{"compound": "Cu2Al3", "system": "(0001)-oriented slab, about 10 Å thick, with Ir for the outermost Al", "method": "GGA-PBEsol", "nearest-neighbor distance averaged over all atoms [Å]": 2.422, "thickness between the outermost atoms [Å]": 8.601, "nearest-neighbour distance from a substitution site to the rest of the slab [Å]": 2.424}